Simulation summary

According to r2SCAN+rVV10 with HSE06 band edges, Na on Pb's site in galena (PbS) (space group Fm-3m) (in the growth that favours it most, with chemical potentials relative to the elements of -1.79 eV for Na and -1.11 eV for Pb) (remark: not checked against measurements) has a formation energy with Fermi level at valence band top (charge -1) of -0.20 eV and a formation energy with Fermi level in mid gap of -0.60 eV.
According to DFT-r2SCAN, the recoil ejection of Ti from the surface of bare TiN(100) modified by 3:1 Cl-for-N replacement (2.8/nm²) (surface-normal outward recoil, Ti with 1 Ti-N / 4 Ti-Cl bonds to the surface, 0.48 Å below the topmost atom, lateral cell 0.71 nm², 0 K) (remark: not checked against measurements; the free atom's calculated spin isn't the real one's) has a frozen-atom removal energy (to take neutral Ti far away with every atom frozen) of 9.83 eV.
At the ωB97X-D3(BJ) level, the transition state of the gas-phase protolysis WO2Cl2 + (CH3)2NNH2 → WO2(CH3N(CH3)NH)Cl + HCl (S = 0 pathway) shows a H-Cl distance (forming bond) of 1.46 Å and a H-Cl Mayer bond order (forming bond) of 0.66.
At the r2SCAN ΔSCF on HSE06 geometries level, an O atom (bonded to 4 Hf at 2.11 to 2.33 Å; 1.9 Å into the amorphous HfO2 from the SiO2/HfO2 interface nearest the channel's upper face) in a stack of HfO2/SiO2 on strained Si0.5Ge0.5(001) lattice-matched in plane to Si (remark: atoms' shifts narrowly missed their lab check; one small model of the interface; the alloy is an ordered stand-in; a final state kept from drawing electrons into an empty level; includes this model's interface dipole) shows a core-level O 1s binding-energy shift (relative to the mean line inside the amorphous SiO2 on the channel's upper face) of -1.27 eV.
At the r2SCAN + harmonic transition-state theory level, a dangling bond on a Ga atom back-bonded to two As and one O, near the interface between Al2O3 and In0.5Ga0.5As(001) terminated by cations (0.5 Å into the In0.5Ga0.5As from interface 1, the upper cation-terminated (001) face of In0.5Ga0.5As against Al2O3, total charge 0, reaction: Ga-H + HF → Ga-F + H2) (remark: one path at one site in one model; only H's modes are counted, with one too many at the saddle; no tunnelling; not checked against measurements) shows a kinetic isotope effect on the forward rate, hydrogen over deuterium (at 125 °C) of 1.4, a kinetic isotope effect on the forward rate, hydrogen over deuterium (at 400 °C) of 1.2, a kinetic isotope effect on the reverse rate, hydrogen over deuterium (at 125 °C) of 1.0 and a kinetic isotope effect on the reverse rate, hydrogen over deuterium (at 400 °C) of 1.1.
According to r2SCAN+rVV10, Sb_4 adsorbed on TMS-functionalized α-cristobalite SiO2(101) (2.4 O-TMS and 2.4 OH groups per nm²) (unreacted adsorbed state) (remark: this method missed its lab check; may include a change of the surface itself; the flat form isn't level) has an energy of the heaped or upright form less the flat-lying form of -1.76 eV.
According to r2SCAN-D4/SMD//B3LYP-D4, the aqueous reaction SiH3(CH3) + HF → SiH2F(CH3) + H2 (undissociated molecules at 1 mol/L in pure water, no explicit solvent) (remark: checked against only a few measurements; the continuum hydrates HF too weakly) has a Gibbs energy of reaction at 25 °C of -107.4 kJ/mol.
At the DD-PBE0 on r2SCAN geometries level, interstitial Ga in amorphous HfO2 (for q = 0, averaged over cells with only the lowest-energy site of each counted) (remark: not checked against measurements; a learned potential made the glass; charge or spin leaves the guest in some cells; the glass settled further in some cells) shows a solution energy (against a free Ga atom) of -0.29 eV.
At the optB88-vdW//rev-vdW-DF2 level, the reaction Rh(C2H4)2(acac)* → Rh(CH3C(O)CHC(CH2)O)(C2H4)2* + H* on Rh(111) precovered with 11.4 Al per nm² (1.57 nm² cell, acac: acetylacetonate) (remark: the same calculation in rev-vdW-DF2 missed its lab check on clean surfaces' barriers; the layer has a lower arrangement that the search missed; the barrier may be far too high, as the path may not begin at the reactant's lowest pose; the surface itself rearranges; the search may have missed a lower arrangement of the layer; the clean surface's value is doubtful; it binds differently on the clean surface) shows an energy of the transition state less that on the clean surface, both relative to the gas of -0.86 eV.
According to LC-ωPBE-D3(BJ)/SMD//B3LYP-D4, Ta-O bond breaking by F⁻(aq) in Ta2O5 modeled as a TaO(OH)2-OTaO(OH)2 cluster (2 additional explicit water molecules, 1 M etchant, pathway in which the metal first binds the incoming group) (remark: this method missed its lab check; includes the metal's uptake of water; the metal may hold too few waters; forms with a further bridge, which can be much lower, were left out) has a Gibbs energy of the reactant complex relative to the separated reactants (25 °C) of -51.1 kJ/mol, a Gibbs energy of the first transition state relative to the separated reactants (Ta-F forms, 25 °C) of -34.0 kJ/mol, a Gibbs energy of the intermediate relative to the separated reactants (with the bond whole and a new group other than water on the metal, 25 °C) of -88.8 kJ/mol and a Gibbs energy of the product complex relative to the separated reactants (25 °C) of -48.1 kJ/mol.
According to r2SCAN-D4//ωB97X-D3(BJ), the gas-phase DEA reaction MgCl(NiPr2) + e⁻ → Mg(NiPr2) + Cl⁻ (remark: not checked against measurements) has a thermochemical threshold energy at 0 K of 1.30 eV.
At the RPBE//rev-vdW-DF2 level, the Al(CH3)3F* → Al(CH3)3* + F* step on Al-terminated D0₂₃-ZrAl3(110) (remark: this method puts whole depositions too far uphill) shows a reaction energy (each species adsorbed separately) of -0.12 eV.
At the r2SCAN with HSE06 band edges level, B at an interstitial site in cubic InAl3P4 (space group #215) (chemically ordered alloy, growth conditions giving the lowest formation energy, Δμ(B) = -0.25 eV with respect to elemental B) (remark: a lower state may be missing; not checked against measurements) shows a formation energy with Fermi level in mid gap of 3.70 eV.
According to r2SCAN with HSE06 band edges + a polaron self-interaction correction, Sr replacing Zr in HfZrO4 (space group #4) (ordered phase of the alloy, optimal growth conditions for incorporation, chemical potentials of -5.72 eV (Sr) and -9.04 eV (Zr) relative to their elemental references) (remark: not checked against measurements) has a formation energy with Fermi level at valence band top (charge -1) of 5.19 eV.
According to DFT-r2SCAN, F migration by the interstitial mechanism in Re (space group P63/mmc) (at the highest saddle for diffusion in three dimensions, F next to 4 Re) (remark: rough, from a coarse k-mesh) has a relaxation volume of 13.0 Å³.
At the LAK on r2SCAN geometries level, a Ga atom (neighbours O at 1.82, 1.86 and 1.87 Å; nearest metal Ga at 3.13 Å; 1.76 Å from the defect) with the most spin in its sphere at an O vacancy with one H 2.3 Å away (charge 0; as H on metal; the missing O was bonded to 3 Ga; the metals nearest to the vacant site are Ga at 1.8 Å, Ga at 2.0 Å, Ga at 2.2 Å, Ga at 3.1 Å and Zn at 3.4 Å) in amorphous gallium-zinc oxide (5:1 Ga:Zn) (remark: not checked against measurements; a learned potential made the glass; the isotropic part lacks core polarization; this form is never the stable one in HSE06) shows an isotropic ⁶⁹Ga hyperfine coupling of 1999 MHz, a principal ⁶⁹Ga hyperfine value (smallest in size) of 1919 MHz, a principal ⁶⁹Ga hyperfine value (middle in size) of 1920 MHz and a principal ⁶⁹Ga hyperfine value (largest in size) of 2158 MHz.
According to LAK on r2SCAN geometries, a Zn atom (bonded to 5 O; to 4 O without the defect; 2.53 Å from the defect) at interstitial H (charge +1; as a hydroxyl; nearest metals Ga at 2.2 Å, Ga at 2.4 Å, Zn at 2.5 Å, Zn at 2.7 Å and Zn at 2.9 Å) in amorphous Ga-Zn oxide (Ga:Zn = 1:2) (remark: such values missed their lab check; a learned potential made the glass) has a quadrupole coupling C_Q of ⁶⁷Zn of -20.3 MHz.
At the rev-vdW-DF2 level, the reaction SiH3Cl* → SiH3* + Cl* on Si-terminated tetragonal MoSi2(112) precovered with 1.8 C6H6 per nm² (1.65 nm² cell) (remark: this method missed its lab check on clean surfaces' barriers; the clean surface's cell may differ in width) shows an energy of the transition state less that on the clean surface, both relative to the gas of 0.19 eV.
At the r2SCAN molecular dynamics level, a primary B recoil in BN (hexagonal BN structure, bonded to 3 N, 192-atom cell at 0 K, at r2SCAN+rVV10's lattice, kicked about 3° off [-1010], 3° from pointing at a bonded neighbour, on a line that passes 0.1 Å from the N atom 1.4 Å ahead, one trajectory after a recoil of 39.1 eV) shows a distance of the struck atom from its site (at 257.62 fs) of 0.32 Å.
At the DFT-r2SCAN level, Ni segregated at the Σ3 (112)[1-10] symmetric tilt grain boundary in fcc Al (1 solute atom per 0.78 nm²) (remark: only its sign was checked against measurements; may depend on the cell's size) shows a Rice-Wang change in the work of separation per solute atom (negative if embrittling) (solute at its most stable site on either fracture surface) of 0.63 eV and a change in the work of separation per area (solute at its most stable site on either fracture surface) of 0.13 J/m².
According to rev-vdW-DF2, Rh(CH2CHCH2)(CO)2* ⟶ Rh(CO)2* + CH2CHCH2* on Al/Rh-terminated RhAl(110) with a CH3 areal density of 5.9 per nm² (supercell area of 1.01 nm²) (remark: the barrier may be too high, as the path starts above the reactants' lowest state; the layer rearranges into a higher form than its reference, and a lower one may exist; the saddle is mainly another motion than the bond's breaking) has a Rh-C distance in the transition state (breaking bond) of 2.65 Å, a magnitude of the transition state's imaginary frequency (rigid slab) of 133 cm-1, a net Bader charge on the adsorbate in the transition state of -1.44 e and a zero-point correction to the forward barrier of -0.06 eV.
According to ωB97M-V/SMD//B3LYP-D4, the second intermediate species formed as H3PO4 splits the silicon–oxygen bond of SiF3-OSi(OH)3 (a cluster mimicking SiO2) in aqueous solution (1 further explicit water, etchant at 1 mol/L, associative path; at this point: adduct) has a Si-O Wiberg bond order (bond to the leaving group) of 0.58, an intrinsic atomic orbital charge on the central Si of 1.96 e and an intrinsic atomic orbital charge on the leaving O of -1.04 e.
According to r2SCAN ΔSCF on r2SCAN+rVV10 geometries, a C atom (bonded to H, N and C; one of 2 alike) of intact adsorbed pyridine on clean anatase-TiO2(101) slab (adsorbed at an areal density of 0.86/nm²) has a core-level C 1s binding energy (from the vacuum level of the adsorbate-free surface, calibrated to one measured line) of 291.35 eV.
At the DFT-r2SCAN level, an interstitial Co atom in amorphous SiOC with 9% C and no H (for q = -1, averaged over cells with only the lowest-energy site of each counted) (remark: the glass is a bond-switching model) shows a Bader charge of Co of 0.46 e and a net spin moment of 2 μB.